Calculated properties

Within r²SCAN, O trapped at a vacancy of N in Ti2N (P42/mnm) (remark: not checked against measurements) is found to have a log₁₀(N$_{vac}$/N$_{host}$) for a trapped O fraction of 0.5 at T = 100 °C of -22.8, a log₁₀(N$_{vac}$/N$_{host}$) for a trapped O fraction of 0.5 at T = 400 °C of -12.6 and a log₁₀(N$_{vac}$/N$_{host}$) for a trapped O fraction of 0.5 at T = 800 °C of -7.9.